Simulation summary

We ran optB88-vdW on a Bi-on-Se substitution (BiSe) (next to 3 W) in trigonal Se2TaTe2W in P3m1 (1/8 substitution) (remark: doubtful) and found that its D(E) averaged from about 0.4 eV below to about 0.4 eV above E_F is 0.520 states/eV per atom.

We ran GGA-PBE on monoclinic As3Mg6Sb in Cm and found that its theoretical density is 3.559 g/cc, its avg. NN distance r_NN is 2.696 Å, its lattice parameter along the a axis is 15.64 Å, its b-axis lattice constant is 4.318 Å, its c is 7.699 Å and its lattice parameter β (conventional cell) is 118.0 deg.

We ran vdW-DF-C09 on monoclinic PbSn in Cm and found that its calculated energy band gap is 0.0 eV.

When orthorhombic In2N5ScY2 in Immm is calculated with GGA-PBE, the enthalpy of formation is -0.9 eV atom⁻¹.

When the (11-20) surface of Ga3NAs2 in P3m1 (7.5 Å film) is calculated with GGA-PBEsol, the avg. NN distance r_NN is 2.169 Å, the extent of the slab's atomic coordinates along the surface normal is 6.625 Å and the minimum atomic pair distance r_min is 1.874 Å.

When a two-dimensional crystal of monoclinic BrCY in C2/m (number of layers: 2) is calculated with PBE+D3(BJ), the D(E) averaged from about 0.2 eV below to about 0.2 eV above E_F is 0.267 states/eV per atom.

When rhombohedral BaIPSr in R3m is calculated with LDA (remark: doubtful: it includes the strain energy of another functional's geometry), the enthalpy of formation is -1.6 eV atom⁻¹.

We ran GGA-PBEsol on Ti2GeSi3 in C2 and found that its D(E) averaged from about 0.2 eV below to about 0.2 eV above E_F is 0.362 states/eV per atom.

When the (10-10) surface of GaNbC2 in P63mc (5.9 Å film) is calculated with HSE06@PBE, the electron affinity χ is 3.0 eV.

We ran rev-vdW-DF2 on the (010) surface of MnP-type PdSi in Pnma (3.5 Å film) and found that its D(E) averaged from about 0.2 eV below to about 0.2 eV above E_F is 0.501 states/eV per atom.

When monoclinic Al4GaInN6 in Cm is calculated with LAK (remark: doubtful: it includes the strain energy of another functional's geometry), the enthalpy of formation is -1.2 eV atom⁻¹.

When an As-on-Si substitution (AsSi) in orthorhombic PtSi (1/16 substitution) is calculated with r²SCAN, the lattice parameter along the a axis is 5.652 Å, the b-axis lattice constant is 3.622 Å, the c is 5.959 Å, the average bond length at the dopant site (8 nearest neighbors) is 2.695 Å and the lattice volume change on a per-atom basis is 1.137 %.